Computed values

* clean Si(001)-2×1 with +3.0% in-plane biaxial strain, neutral N atom on Si's site, in-plane supercell area 2.51 nm²: rev-vdW-DF2//r2SCAN+rVV10 (remark: r2SCAN+rVV10 missed its lab check; a bare dimer is flat rather than buckled in some state; includes a rearrangement of the surface; on this stretched face a flat dimer may be lower; the dopant has lost some of that site's bonds) segregation energy from the ninth atomic layer to the second atomic layer (negative if favourable) -1.24 eV
* strained Si(001)-2x1:H (−1.5% in-plane, negative for compression), neutral Bi atom on Si's site, in-plane supercell area 2.29 nm²: r2SCAN+rVV10 (remark: this method missed its lab check) segregation energy from the ninth atomic layer to the second atomic layer (negative if favourable) -0.23 eV, segregation energy from the ninth atomic layer to the third atomic layer (between the dimer rows) (negative if favourable) -0.13 eV, segregation energy from the ninth atomic layer to the third atomic layer (under a dimer row) (negative if favourable) 0.08 eV, segregation energy from the ninth atomic layer to the fourth atomic layer (between the dimer rows) (negative if favourable) -0.16 eV, segregation energy from the ninth atomic layer to the fourth atomic layer (under a dimer row) (negative if favourable) 0.20 eV, segregation energy from the ninth atomic layer to the sixth atomic layer (negative if favourable) 0.01 eV